Simulation summary

Within PET-OMat-S (machine-learned potential), TaRuRhCo (Pmmm) (+1.5% uniaxial strain along [010]) (remark: without LO-TO splitting) is found to have a maximum zone-center phonon frequency (no LO-TO splitting) of 218 cm⁻¹.